Relaxed structures from a DFT study of interstitial Cr in Ga3AlP4 (P-43m)

They can include metastable forms and reference structures, such as a clean host or a free molecule. Learned potentials proposed many of the starting structures, and made any amorphous part.

A periodic cell (Al6CrGa18P24, charge +3, atomic moments summing to 2.6 μB), relaxed in r2SCAN:
49
Lattice="-5.4595 -5.4595 5.4595 -5.4595 5.4595 5.4595 -5.4595 0 -10.9189" pbc="T T T"
P -6.721 -1.285 -9.435
Ga -8.18 0.027 -8.13
P -9.549 -1.373 -6.819
P -6.804 1.375 -6.788
P -9.544 4.091 -6.795
Ga -8.197 -2.75 -5.456
Al -10.91 -0.046 -5.408
Al -5.429 0.026 -5.441
Ga -8.183 2.71 -5.439
P -6.891 -1.29 -4.139
P -9.564 1.371 -4.081
P -9.496 -4.092 -4.033
P -12.234 -1.402 -4.05
P -4.069 1.357 -4.037
Ga -5.6 -2.604 -2.83
Ga -10.884 -2.753 -2.682
Ga -13.578 -0.063 -2.699
Ga -8.216 0.023 -2.694
Ga -2.706 0 -2.681
Ga -10.868 2.712 -2.666
Ga -5.472 2.738 -2.719
P -9.523 -1.376 -1.323
P -4.074 -1.434 -1.329
P -12.263 1.362 -1.335
P -6.806 1.351 -1.335
P -9.515 4.091 -1.301
Ga -8.18 -2.757 0.026
Al -16.316 0.028 0.036
Al -10.934 -0.047 0.035
Al -5.436 0.004 0.02
Ga -8.172 2.702 0.033
P -6.732 -1.448 1.327
P -12.281 -1.399 1.379
P -4.079 1.358 1.385
P -9.561 1.348 1.456
P -6.873 4.014 1.473
Ga -8.046 -0.153 2.631
Ga -13.609 -0.058 2.738
Ga -5.426 -2.765 2.762
Ga -5.424 2.713 2.77
P -6.804 -4.103 4.132
P -9.537 -1.312 4.133
P -12.195 1.335 4.126
P -6.858 1.346 4.137
Cr -9.516 1.372 4.116
Ga -8.138 -2.724 5.522
Al -11.012 -0.137 5.625
Ga -8.015 2.858 5.64
P -9.5 1.338 6.795

A periodic cell (Al6CrGa18P24, charge +2, atomic moments summing to 3.2 μB), relaxed in r2SCAN with forces of up to 0.18 eV/Å left:
49
Lattice="-5.4595 -5.4595 5.4595 -5.4595 5.4595 5.4595 -5.4595 0 -10.9189" pbc="T T T"
P -6.839 1.338 -6.843
Ga -8.213 2.708 -5.55
Ga -8.215 -2.749 -5.459
Al -5.519 0.023 -5.42
P -9.581 -4.104 -4.102
P -6.823 -1.414 -4.099
P -9.589 1.321 -4.104
P -4.08 1.326 -4.097
Ga -10.937 -2.752 -2.735
Ga -8.209 -0.151 -2.713
Ga -2.726 -0.022 -2.707
Ga -11.051 2.696 -2.738
Cr -8.215 2.698 -2.702
P -4.087 -1.396 -1.369
P -9.587 -1.421 -1.334
P -12.321 1.329 -1.346
P -6.809 1.318 -1.344
P -9.585 4.11 -1.337
Ga -8.182 -2.749 0.018
Al -5.412 -0.08 0.043
Al -10.896 0.019 -0.02
Ga -8.187 2.691 0.114
P -12.268 -1.359 1.357
P -6.834 -1.385 1.379
P -1.4 -1.372 1.354
P -9.567 1.328 1.403
P -4.109 1.353 1.371
P -6.821 4.085 1.386
Ga -5.468 -2.761 2.737
Ga -10.81 -2.741 2.735
Ga -2.76 -0.027 2.729
Ga -13.647 0.096 2.734
Ga -10.919 2.71 2.75
Ga -5.47 2.7 2.737
Ga -8.179 -0.029 2.751
P -6.834 -4.109 4.102
P -9.541 -1.373 4.127
P -4.1 -1.392 4.094
P -12.271 1.36 4.122
P -6.826 1.35 4.11
P -4.126 4.087 4.09
Al -5.517 -0.086 5.427
Ga -8.19 -2.762 5.471
Al -10.919 -0.019 5.478
Ga -8.207 2.691 5.466
Al -5.482 5.442 5.461
P -6.845 -1.393 6.845
P -9.565 1.347 6.836
Ga -8.211 -0.025 8.185

A periodic cell (Al6CrGa18P24, charge +2, atomic moments summing to 3.3 μB), relaxed in r2SCAN with forces of up to 0.13 eV/Å left:
49
Lattice="-5.4595 -5.4595 5.4595 -5.4595 5.4595 5.4595 -5.4595 0 -10.9189" pbc="T T T"
P -6.832 -1.373 -9.533
P -9.53 -1.375 -6.77
P -6.847 1.341 -6.801
Ga -8.174 -2.747 -5.417
Al -5.576 -0.087 -5.363
Al -10.898 0.023 -5.446
Ga -8.223 2.705 -5.445
Al -10.933 5.436 -5.421
P -9.553 -4.107 -4.012
P -6.839 -1.43 -4.01
P -9.552 1.362 -4.042
Ga -11.086 -2.647 -2.79
Ga -13.663 0.029 -2.693
Ga -8.172 -0.007 -2.709
Ga -2.661 -0.035 -2.736
Ga -10.931 2.754 -2.716
Cr -9.455 -4.073 -1.365
P -4.057 -1.351 -1.362
P -6.801 1.362 -1.368
P -15.002 -1.355 -1.331
P -9.527 -1.426 -1.347
P -12.264 1.366 -1.334
P -9.53 4.15 -1.346
Al -10.879 0.003 0
Al -5.399 0.037 -0.003
Ga -8.129 2.749 0.02
Ga -7.972 -2.625 0.124
P -9.494 -4.109 1.305
P -12.2 -1.443 1.301
P -6.708 -1.289 1.449
P -9.508 1.363 1.351
P -4.063 1.381 1.39
P -6.765 4.082 1.374
Ga -13.465 -0.125 2.64
Ga -10.872 -2.759 2.723
Ga -2.739 -0.031 2.734
Ga -10.836 2.717 2.746
Ga -5.409 -2.745 2.781
Ga -8.159 0.033 2.76
Ga -5.43 2.728 2.756
P -6.802 -4.095 4.109
P -9.523 -1.374 4.071
P -12.206 1.348 4.106
P -6.798 1.383 4.117
Ga -8.188 -2.744 5.448
Al -10.859 -0.031 5.485
Ga -8.17 2.731 5.47
P -6.881 -1.302 6.788
P -9.536 1.38 6.837

A periodic cell (Al6CrGa18P24, charge +1, atomic moments summing to 3.8 μB), relaxed in r2SCAN:
49
Lattice="-5.4595 -5.4595 5.4595 -5.4595 5.4595 5.4595 -5.4595 0 -10.9189" pbc="T T T"
P -6.91 1.378 -6.81
Ga -8.264 -2.705 -5.523
Al -5.489 0.058 -5.483
Ga -8.263 2.753 -5.456
P -9.664 -4.114 -4.118
P -6.846 -1.31 -4.123
P -9.63 1.398 -4.093
P -4.158 1.38 -4.067
Ga -11.068 -2.705 -2.723
Cr -8.255 -2.709 -2.719
Ga -5.443 -2.705 -2.709
Ga -2.787 0.015 -2.714
Ga -8.256 0.098 -2.717
Ga -10.991 2.753 -2.726
Ga -5.515 2.75 -2.709
P -12.349 1.382 -1.367
P -6.848 -4.113 -1.313
P -9.663 -1.306 -1.312
P -4.145 -1.332 -1.332
P -6.88 1.398 -1.342
P -9.623 4.093 -1.344
Al -5.523 0.026 0.017
Al -0.108 -0.018 -0.028
Ga -8.244 2.751 0.024
Ga -8.247 -2.702 0.089
Al -11.022 0.061 0.053
P -12.342 -1.366 1.373
P -1.44 -1.35 1.379
P -6.875 -1.33 1.393
P -9.599 1.377 1.383
P -4.158 1.388 1.372
P -6.889 4.109 1.388
Ga -5.524 -2.714 2.744
Ga -13.713 -0.058 2.742
Ga -2.802 0.019 2.727
Ga -5.521 2.74 2.739
Ga -8.242 0.02 2.76
P -6.895 -4.069 4.098
P -9.612 -1.348 4.105
P -4.174 -1.327 4.095
P -6.882 1.39 4.11
P -4.16 4.109 4.098
Ga -8.258 -2.717 5.466
Al -10.944 -0.017 5.515
Al -5.531 0.023 5.473
Ga -8.248 2.739 5.474
P -6.908 -1.333 6.823
P -9.615 1.394 6.846
Ga -8.265 0.019 8.199

A periodic cell (Al6CrGa18P24, atomic moments summing to 3.4 μB), relaxed in r2SCAN with forces of up to 0.13 eV/Å left:
49
Lattice="-5.4595 -5.4595 5.4595 -5.4595 5.4595 5.4595 -5.4595 0 -10.9189" pbc="T T T"
P -6.82 1.399 -6.837
Ga -8.191 -2.674 -5.526
Al -5.412 0.065 -5.501
Ga -8.184 2.767 -5.479
P -6.775 -1.277 -4.152
P -9.575 -4.106 -4.129
P -9.557 1.412 -4.114
Ga -10.969 -2.675 -2.749
Cr -8.147 -2.712 -2.729
Ga -5.396 -2.671 -2.734
Ga -2.708 0.039 -2.743
Ga -8.183 0.093 -2.742
Ga -10.921 2.773 -2.748
P -4.073 -1.311 -1.364
P -12.277 1.404 -1.382
P -6.805 1.411 -1.37
P -9.555 4.109 -1.365
P -9.591 -1.281 -1.343
Ga -8.168 -2.678 0.043
Al -5.45 0.044 -0.012
Al -10.941 0.065 0.024
Ga -8.173 2.769 -0.004
P -12.266 -1.35 1.344
P -4.081 1.403 1.348
P -9.535 -4.058 1.362
P -6.807 -1.311 1.362
P -1.366 -1.331 1.353
P -9.536 1.403 1.357
P -6.811 4.121 1.362
Ga -10.9 -2.69 2.721
Ga -5.451 -2.694 2.718
Ga -13.638 -0.07 2.723
Ga -8.181 0.046 2.729
Ga -2.72 0.042 2.713
Ga -5.447 2.747 2.715
P -6.81 -4.052 4.078
P -9.531 -1.338 4.081
P -4.099 -1.309 4.076
P -12.241 1.333 4.12
P -6.814 1.407 4.087
Al -5.471 -5.455 5.421
Ga -8.175 -2.706 5.443
Ga -8.179 2.755 5.448
Al -10.873 0.001 5.48
Al -5.455 0.045 5.452
P -6.828 -1.314 6.802
P -9.544 1.412 6.821
Ga -8.187 0.043 8.182
P -9.544 -1.34 9.531

A periodic cell (Al6CrGa18P24, charge -1, atomic moments summing to 3 μB), relaxed in r2SCAN with forces of up to 0.14 eV/Å left:
49
Lattice="-5.4595 -5.4595 5.4595 -5.4595 5.4595 5.4595 -5.4595 0 -10.9189" pbc="T T T"
P -6.817 -1.309 -9.524
Ga -8.19 0.043 -8.159
P -9.552 -1.322 -6.798
P -6.829 1.41 -6.794
Al -10.919 -5.413 -5.43
Ga -8.191 -2.687 -5.437
Al -10.897 0.016 -5.402
Al -5.468 0.044 -5.432
Ga -8.192 2.772 -5.431
P -9.557 -4.046 -4.071
P -12.29 -1.328 -4.059
P -6.833 -1.315 -4.074
P -9.553 1.415 -4.063
Ga -10.923 -2.693 -2.703
Ga -5.513 -2.692 -2.705
Ga -13.646 0.044 -2.703
Ga -8.199 0.04 -2.705
Ga -2.734 0.107 -2.7
Ga -10.918 2.776 -2.704
P -6.836 -4.059 -1.337
P -15.009 -1.31 -1.328
P -9.558 -1.329 -1.347
P -4.141 -1.279 -1.295
P -12.287 1.417 -1.344
P -6.835 1.402 -1.341
P -9.565 4.151 -1.338
Ga -8.201 -2.696 0.02
Al -10.953 0.013 -0.003
Ga -8.2 2.771 -0.016
Al -5.494 0.067 0.057
P -9.57 -4.048 1.384
P -12.294 -1.325 1.395
P -6.824 -1.346 1.384
P -9.599 1.356 1.358
P -4.093 1.402 1.394
P -6.782 4.183 1.359
Ga -13.656 0.044 2.75
Ga -10.931 -2.692 2.753
Ga -5.454 -2.69 2.761
Ga -8.191 -0.027 2.754
Cr -8.199 2.789 2.751
Ga -5.411 2.772 2.764
P -6.816 -4.043 4.132
P -9.565 -1.343 4.128
P -6.793 1.363 4.158
Ga -8.189 -2.691 5.491
Al -10.898 0.065 5.46
Ga -8.186 2.772 5.537
P -9.555 1.401 6.857

A periodic cell (Al6CrGa18P24, charge +2, atomic moments summing to 3.3 μB), relaxed in r2SCAN:
49
Lattice="-5.4595 -5.4595 5.4595 -5.4595 5.4595 5.4595 -5.4595 0 -10.9189" pbc="T T T"
P -6.72 -1.3 -9.458
Ga -8.165 0.022 -8.143
P -9.53 -1.384 -6.831
P -6.803 1.375 -6.788
Ga -8.192 -2.751 -5.457
Al -10.86 -0.04 -5.414
Al -5.44 0.019 -5.432
Ga -8.173 2.721 -5.431
P -9.523 -4.089 -4.054
P -12.226 -1.389 -4.067
P -6.887 -1.304 -4.119
P -9.54 1.373 -4.063
P -4.097 1.355 -4.023
Ga -5.63 -2.642 -2.78
Ga -10.89 -2.743 -2.687
Ga -13.581 -0.045 -2.719
Ga -8.209 0.019 -2.675
Ga -2.718 -0.009 -2.686
Ga -10.875 2.71 -2.665
Ga -5.478 2.743 -2.695
P -14.979 -1.36 -1.346
P -9.548 -1.363 -1.312
P -4.075 -1.428 -1.328
P -12.264 1.358 -1.335
P -6.812 1.356 -1.314
P -9.535 4.076 -1.291
Ga -8.227 -2.762 0.031
Al -16.322 0.025 0.015
Al -5.427 -0.004 0.023
Al -10.939 -0.032 0.057
Ga -8.185 2.699 0.062
P -6.754 -1.447 1.322
P -12.295 -1.382 1.405
P -4.051 1.355 1.369
P -9.565 1.343 1.469
P -6.852 4.015 1.474
Ga -5.417 -2.765 2.734
Ga -8.009 -0.122 2.671
Ga -13.66 -0.04 2.755
Ga -5.381 2.705 2.765
P -6.799 -4.102 4.109
P -9.537 -1.32 4.134
P -12.302 1.334 4.138
P -6.747 1.338 4.127
Cr -9.508 1.372 4.117
Ga -8.132 -2.719 5.495
Al -11.042 -0.108 5.585
Ga -7.979 2.822 5.586
P -9.499 1.338 6.778

A periodic cell (Al12CrGa36P48, charge +2, atomic moments summing to 3.2 μB), relaxed in r2SCAN:
97
Lattice="5.4595 10.9189 5.4595 5.4595 5.4595 -10.9189 -5.4595 10.9189 -5.4595" pbc="T T T"
P 1.319 17.758 -14.985
Ga 2.726 16.391 -13.541
P 4.091 12.275 -12.285
P 1.354 14.994 -12.27
P 4.112 17.749 -12.26
P 4.092 23.2 -12.273
Al 5.464 10.935 -10.903
Ga 2.743 13.65 -10.91
Al 0.012 16.395 -10.918
Al 5.466 16.367 -10.899
Ga 2.728 19.11 -10.904
Al 5.45 21.816 -10.925
P 4.074 9.572 -9.566
P 1.357 12.281 -9.557
P 6.826 12.295 -9.551
P -1.375 15.026 -9.568
P 1.366 17.744 -9.552
P 6.82 17.747 -9.555
P 4.089 20.473 -9.551
P 4.087 15.012 -9.545
P 6.803 23.181 -9.546
Ga 2.729 10.938 -8.181
Ga 8.181 10.938 -8.182
Ga 0.067 13.741 -8.241
Ga 5.457 13.652 -8.183
Ga 2.744 16.396 -8.187
Ga 8.173 16.376 -8.193
Ga 0.005 19.109 -8.189
Ga 5.456 19.109 -8.191
Ga 2.727 21.839 -8.191
Ga 5.453 24.564 -8.193
Ga 5.408 8.281 -8.138
P -1.317 12.305 -6.852
P 4.101 6.818 -6.834
P 1.383 9.537 -6.833
P 6.837 9.567 -6.81
P 4.101 12.281 -6.822
P 1.386 15.029 -6.808
P 6.82 15.016 -6.824
P 4.101 17.749 -6.816
P 9.535 17.756 -6.838
P 1.367 20.473 -6.828
P 6.822 20.474 -6.827
P 4.094 23.205 -6.826
Ga 2.747 8.19 -5.452
Al 0.107 10.929 -5.459
Ga 2.749 13.649 -5.458
Ga 8.173 13.645 -5.465
Ga -2.719 13.773 -5.461
Al 0.005 16.393 -5.463
Al 5.456 16.375 -5.458
Al 10.819 16.384 -5.459
Ga 2.724 19.105 -5.471
Ga 8.173 19.11 -5.457
Al 5.456 21.839 -5.473
Al 5.461 10.929 -5.446
Cr -2.714 10.974 -5.447
P 1.373 6.811 -4.107
P -1.348 9.521 -4.078
P 4.103 9.551 -4.097
P 1.385 12.295 -4.079
P 6.826 12.289 -4.092
P -1.351 15.032 -4.074
P 4.096 15.012 -4.093
P 9.535 15 -4.09
P 1.371 17.744 -4.094
P 6.819 17.746 -4.097
P 4.1 20.462 -4.106
Ga -0.05 19.068 -2.771
Ga 2.734 21.849 -2.827
Ga 2.746 5.475 -2.727
Ga 0.062 8.147 -2.685
Ga 2.748 10.913 -2.726
Ga 0.005 13.644 -2.722
Ga 5.459 13.648 -2.729
Ga 2.726 16.366 -2.734
Ga 8.179 16.382 -2.732
Ga 5.46 19.105 -2.731
P 1.351 4.112 -1.378
P 4.098 6.83 -1.362
P 1.375 9.564 -1.359
P 4.097 12.285 -1.367
P 1.365 15.009 -1.37
P 6.828 15.013 -1.369
P 4.112 17.721 -1.376
P 1.349 20.449 -1.374
Ga 2.733 8.188 0.004
Al 5.455 10.911 -0.016
Ga 2.727 13.641 -0.003
Ga 8.192 13.65 -0.014
Al 5.463 16.356 0.004
Ga 2.728 18.995 0
P 6.808 12.296 1.347
P 4.088 9.567 1.361
P 4.09 15.007 1.365
Ga 5.453 13.646 2.727
Ga 2.73 16.366 2.731

A periodic cell (Al12CrGa36P48, atomic moments summing to 3.3 μB), relaxed in r2SCAN:
97
Lattice="5.4595 10.9189 5.4595 5.4595 5.4595 -10.9189 -5.4595 10.9189 -5.4595" pbc="T T T"
P 1.317 17.772 -14.958
Ga 2.731 10.914 -13.641
Ga 2.725 16.394 -13.57
P 4.095 12.276 -12.275
P 1.356 15.001 -12.276
P 4.104 17.754 -12.268
P 4.088 23.194 -12.277
Ga 2.731 13.641 -10.921
Al 0.005 16.382 -10.924
Al 5.462 16.378 -10.909
Ga 2.731 19.111 -10.911
P 4.091 9.557 -9.562
P 1.363 12.279 -9.563
P -1.368 15.023 -9.564
P 4.09 15.013 -9.556
P 1.363 17.745 -9.559
P 6.819 17.75 -9.553
P 4.092 20.48 -9.55
P 6.812 23.186 -9.541
Ga 2.728 5.46 -8.19
Ga 0.003 8.182 -8.187
Ga 2.73 10.923 -8.192
Ga 8.184 10.916 -8.188
Ga 5.458 13.647 -8.187
Ga 0.041 13.68 -8.228
Ga 2.733 16.386 -8.189
Ga 8.185 16.382 -8.19
Ga 0 19.106 -8.19
Ga 5.457 19.109 -8.185
Ga 2.728 21.842 -8.186
Ga 5.459 24.563 -8.187
Ga 5.419 8.221 -8.14
P -1.307 12.311 -6.855
P 4.087 6.82 -6.815
P 1.378 9.544 -6.841
P 6.825 9.563 -6.813
P 4.093 12.281 -6.824
P 1.373 15.019 -6.825
P 6.826 15.015 -6.827
P 4.096 17.744 -6.821
P 1.364 20.474 -6.825
P 6.825 20.471 -6.824
P 4.096 23.203 -6.822
Ga 2.727 8.186 -5.457
Al 0.069 10.917 -5.468
Al 5.461 10.925 -5.452
Ga 2.735 13.644 -5.461
Ga 8.19 13.649 -5.459
Ga -2.749 13.672 -5.473
Al -0.005 16.37 -5.466
Al 5.461 16.374 -5.461
Al 10.887 16.393 -5.47
Ga 2.728 19.104 -5.46
Ga 8.185 19.103 -5.459
Al 5.458 21.833 -5.464
Cr -2.722 10.907 -5.445
P 1.363 6.823 -4.103
P -1.351 9.52 -4.09
P 4.092 9.557 -4.096
P 1.369 12.292 -4.091
P 6.824 12.29 -4.095
P -1.372 15.008 -4.097
P 4.094 15.014 -4.102
P 9.556 15.015 -4.096
P 1.361 17.735 -4.104
P 6.821 17.742 -4.097
P 4.095 20.468 -4.094
Ga -0.034 19.071 -2.759
Ga 2.723 21.85 -2.766
Ga 0 2.725 -2.727
Ga 2.733 5.466 -2.733
Ga 0.028 8.165 -2.697
Ga 2.735 10.925 -2.728
Ga 0 13.645 -2.729
Ga 5.461 13.65 -2.731
Ga 2.731 16.373 -2.736
P 1.359 4.106 -1.378
P 4.094 6.827 -1.364
P 1.371 9.569 -1.359
P 4.098 12.288 -1.365
P 1.363 15.016 -1.37
P 6.827 15.014 -1.368
P 4.109 17.72 -1.38
P 1.347 20.412 -1.377
Al 0.005 5.457 0.005
Ga 2.728 8.192 -0.002
Al 5.46 10.918 -0.005
Ga 2.728 13.648 -0.002
Ga 8.19 13.647 -0.006
Al 0 16.372 0.001
Al 5.465 16.368 0
Ga 2.735 18.997 -0.005
P 1.365 6.828 1.363
P 4.088 9.564 1.357
P 6.819 12.291 1.358
P 4.093 15.014 1.365
P 4.089 12.291 4.09

A periodic cell (Al12CrGa36P48, charge -1, atomic moments summing to 3 μB), relaxed in r2SCAN:
97
Lattice="5.4595 10.9189 5.4595 5.4595 5.4595 -10.9189 -5.4595 10.9189 -5.4595" pbc="T T T"
P 1.298 17.769 -14.961
Ga 2.73 10.913 -13.637
Ga 2.725 16.39 -13.59
P 1.357 15.009 -12.278
P 4.1 17.756 -12.275
P 4.094 23.198 -12.278
Al -0.008 10.921 -10.913
Ga 2.737 13.643 -10.923
Al -0.002 16.384 -10.932
Al 5.461 16.383 -10.914
Ga 2.732 19.112 -10.914
Al 5.46 21.839 -10.91
P 4.087 9.566 -9.562
P 1.363 12.291 -9.566
P -1.369 15.031 -9.57
P 4.095 15.02 -9.557
P 1.362 17.747 -9.563
P 6.82 17.753 -9.554
P 4.092 20.48 -9.549
P 6.813 23.193 -9.537
Ga 2.729 5.46 -8.185
Ga 0.001 8.185 -8.188
Ga 5.42 8.22 -8.155
Ga 2.723 10.925 -8.191
Ga 8.187 10.916 -8.188
Ga 5.458 13.647 -8.187
Ga 0.032 13.683 -8.232
Ga 2.736 16.389 -8.19
Ga 8.188 16.383 -8.189
Ga 0.001 19.106 -8.19
Ga 5.46 19.112 -8.183
Ga 2.731 21.844 -8.181
Ga 5.456 24.563 -8.184
P -1.301 12.319 -6.883
P 4.085 6.834 -6.818
P 1.368 9.555 -6.832
P 6.821 9.566 -6.813
P 4.093 12.286 -6.823
P 1.372 15.024 -6.828
P 6.824 15.018 -6.823
P 4.102 17.746 -6.823
P 9.548 17.753 -6.828
P 1.363 20.476 -6.821
P 6.815 20.481 -6.816
P 4.094 23.212 -6.817
Al 0 5.457 -5.457
Ga 2.724 8.189 -5.454
Cr -2.724 10.919 -5.458
Al 0.043 10.93 -5.468
Ga -2.73 13.643 -5.465
Ga 2.733 13.648 -5.46
Ga 8.191 13.645 -5.457
Al -0.005 16.368 -5.462
Al 5.466 16.382 -5.455
Al 10.868 16.386 -5.451
Ga 2.73 19.099 -5.459
Ga 8.188 19.107 -5.46
Al 5.459 10.928 -5.45
P 1.362 6.825 -4.099
P -1.352 9.531 -4.096
P 4.092 9.562 -4.093
P 1.367 12.296 -4.092
P 6.822 12.291 -4.091
P -1.372 15.006 -4.097
P 4.098 15.017 -4.102
P 9.544 15.01 -4.086
P 1.36 17.737 -4.103
P 6.826 17.752 -4.095
P 4.096 20.466 -4.1
Ga 2.739 21.845 -2.769
Ga -0.001 2.725 -2.726
Ga 2.732 5.458 -2.73
Ga 0.017 8.167 -2.709
Ga 2.731 10.926 -2.726
Ga 0 13.648 -2.728
Ga 5.46 13.652 -2.727
Ga 2.734 16.375 -2.735
Ga -0.019 19.084 -2.745
P 1.366 4.095 -1.367
P -1.359 6.821 -1.358
P 4.096 6.827 -1.362
P 1.367 9.566 -1.359
P 4.098 12.29 -1.361
P 1.362 15.023 -1.363
P 6.818 15.021 -1.363
P 4.107 17.731 -1.379
P 1.338 20.438 -1.355
Al 0.004 5.45 0.001
Ga 2.729 8.191 0
Al 5.46 10.922 0.002
Ga 8.186 13.65 -0.001
Ga 2.732 13.652 0.002
Ga 2.737 19.009 0.005
P 1.363 6.827 1.362
P 4.091 9.562 1.36
P 6.82 12.294 1.361
P 4.096 15.022 1.366

A periodic cell (Al12CrGa36P48, charge +1, atomic moments summing to 3.8 μB), relaxed in r2SCAN:
97
Lattice="5.4595 10.9189 5.4595 5.4595 5.4595 -10.9189 -5.4595 10.9189 -5.4595" pbc="T T T"
P 1.314 17.785 -14.983
Ga -0.004 13.649 -13.648
Ga 2.73 16.388 -13.57
P 4.097 12.274 -12.275
P 1.355 15.009 -12.276
P 4.107 17.756 -12.266
P 4.087 23.196 -12.276
Ga 2.72 8.194 -10.916
Al 5.463 10.92 -10.905
Ga 2.741 13.652 -10.922
Al 0.004 16.392 -10.919
Al 5.463 16.375 -10.906
Ga 2.729 19.116 -10.909
P 4.079 9.568 -9.556
P 1.367 12.288 -9.572
P 6.823 12.288 -9.551
P -1.367 15.026 -9.568
P 4.093 15.014 -9.553
P 1.365 17.749 -9.556
P 4.092 20.48 -9.55
P 6.813 23.195 -9.547
Ga 2.722 5.465 -8.187
Ga 0.001 8.189 -8.191
Ga 2.727 10.937 -8.188
Ga 8.179 10.92 -8.184
Ga 0.053 13.705 -8.24
Ga 5.459 13.651 -8.186
Ga 2.741 16.392 -8.193
Ga 8.18 16.378 -8.194
Ga 5.459 19.111 -8.19
Ga 2.727 21.841 -8.186
Ga 5.406 8.244 -8.138
P -1.312 12.325 -6.858
P 4.084 6.827 -6.815
P 1.377 9.548 -6.837
P 6.822 9.565 -6.81
P 4.098 12.286 -6.823
P 1.38 15.027 -6.826
P 6.824 15.017 -6.825
P 4.102 17.749 -6.822
P 9.538 17.756 -6.834
P 1.365 20.474 -6.825
P 6.823 20.478 -6.827
P 4.095 23.207 -6.825
Ga 2.732 2.736 -5.469
Cr -2.727 10.928 -5.462
Al 0.079 10.92 -5.457
Ga 8.18 13.647 -5.46
Ga -2.727 13.731 -5.458
Ga 2.739 13.654 -5.462
Al 0.002 16.379 -5.47
Al 5.459 16.378 -5.46
Al 10.842 16.379 -5.46
Ga 2.729 19.106 -5.466
Al 5.46 21.841 -5.47
Ga 2.729 8.193 -5.447
Al 5.457 10.928 -5.447
P 1.368 6.814 -4.1
P -1.317 9.528 -4.055
P 4.094 9.558 -4.093
P 1.379 12.298 -4.086
P 6.822 12.29 -4.09
P -1.355 15.03 -4.083
P 4.096 15.018 -4.096
P 9.539 15.008 -4.085
P 1.366 17.739 -4.107
P 6.82 17.747 -4.097
P 4.103 20.469 -4.105
Ga -0.051 19.06 -2.778
Ga 2.731 21.847 -2.807
Ga -0.003 2.73 -2.729
Ga -2.726 5.455 -2.726
Ga 2.741 5.463 -2.731
Ga 0.053 8.142 -2.677
Ga 5.461 8.191 -2.731
Ga 2.737 10.92 -2.725
Ga 0.002 13.649 -2.728
Ga 5.457 13.651 -2.728
Ga 2.726 16.373 -2.736
P 1.356 4.111 -1.377
P 4.098 6.827 -1.366
P 1.373 9.563 -1.356
P 4.095 12.289 -1.364
P 1.363 15.015 -1.37
P 6.822 15.019 -1.367
P 4.103 17.733 -1.374
P 1.318 20.446 -1.404
Ga 2.73 8.182 0.001
Al 5.457 10.915 -0.011
Ga 2.727 13.649 -0.001
Al -0.003 16.368 -0.002
Al 5.458 16.368 0.004
Ga 2.732 19.038 0.002
P 6.811 12.299 1.347
P 4.086 9.562 1.355
P 1.362 12.29 1.363
P 4.092 15.012 1.367

A periodic cell (Al12CrGa36P48, charge +3, atomic moments summing to 2.7 μB), relaxed in r2SCAN:
97
Lattice="5.4595 10.9189 5.4595 5.4595 5.4595 -10.9189 -5.4595 10.9189 -5.4595" pbc="T T T"
Ga 2.714 16.422 -13.614
P 4.091 12.281 -12.284
P 1.375 15.002 -12.296
Ga 2.738 8.19 -10.915
Al 0.024 10.933 -10.928
Ga -2.721 13.649 -10.915
Ga 2.731 13.644 -10.914
Al -0.011 16.358 -10.93
Al 5.458 16.373 -10.915
Ga 2.687 19.074 -10.927
Al 5.328 21.706 -10.779
P 4.096 9.548 -9.558
P 1.367 12.287 -9.552
P -1.366 15.007 -9.554
P 4.094 15.014 -9.557
P 1.345 17.719 -9.56
P 6.823 12.277 -9.55
P 4.012 20.386 -9.467
Ga 2.727 5.479 -8.17
Ga 0.007 8.217 -8.211
Ga 5.459 8.185 -8.2
Ga -2.698 10.91 -8.214
Ga 2.727 10.906 -8.204
Ga -0.006 13.645 -8.193
Ga 5.45 13.64 -8.197
Ga 2.723 16.371 -8.197
Ga 8.16 16.422 -8.179
Ga 5.44 24.591 -8.196
Ga 5.466 19.078 -8.142
Ga 2.706 21.842 -8.146
P 4.104 6.828 -6.823
P 1.363 9.55 -6.818
P 6.831 9.555 -6.831
P -1.367 12.272 -6.823
P 4.097 12.262 -6.84
P 1.362 15.019 -6.824
P 6.843 14.994 -6.847
P 4.085 17.715 -6.804
P 1.343 20.458 -6.81
P 6.834 20.475 -6.833
P 4.108 23.202 -6.833
Ga 2.736 8.185 -5.462
Al 5.457 10.907 -5.468
Al 0.038 10.955 -5.471
Ga -2.745 13.632 -5.479
Ga 2.715 13.614 -5.508
Al -0.018 16.356 -5.459
Al 5.504 16.38 -5.484
Ga 2.749 19.126 -5.457
Al 0.002 5.441 -5.441
Ga 8.203 13.666 -5.442
Al 10.906 16.359 -5.446
Ga -2.58 8.326 -5.309
P 4.18 14.922 -4.174
P 1.367 6.821 -4.104
P 4.095 9.552 -4.098
P -4.097 12.273 -4.111
P 1.38 12.31 -4.078
P 6.846 12.259 -4.111
P -1.38 15.001 -4.114
P 9.541 15.026 -4.085
P 6.819 17.743 -4.089
P 4.11 20.48 -4.112
P -1.274 9.638 -4.001
P 1.372 17.738 -4.045
Ga 2.875 16.236 -2.865
Ga -0.148 19.237 -2.869
Ga -0.024 13.664 -2.751
Ga -2.728 16.352 -2.755
Ga 0.023 2.709 -2.713
Ga -2.7 5.437 -2.734
Ga 2.732 5.448 -2.734
Ga 0.039 8.156 -2.696
Ga 5.454 8.179 -2.741
Ga 2.736 10.914 -2.736
Ga 5.513 13.614 -2.718
P 1.367 4.093 -1.37
P 4.105 6.817 -1.366
P 1.369 9.565 -1.366
P 4.081 12.306 -1.378
P 6.825 15.018 -1.361
P 1.361 15.088 -1.358
P -1.3 17.727 -1.355
P 4.053 17.746 -1.367
Cr 1.387 17.764 -1.373
P 1.374 20.411 -1.372
P -1.347 12.307 -1.348
Al 0 5.443 -0.003
Ga 2.694 8.15 -0.039
Al 5.466 10.953 -0.026
Ga 2.755 13.669 0.024
P 4.002 9.625 1.279
P 1.35 12.309 1.349
P 1.364 17.736 1.302
P 6.83 12.268 1.367
P 4.119 15 1.381
P 4.104 12.271 4.098
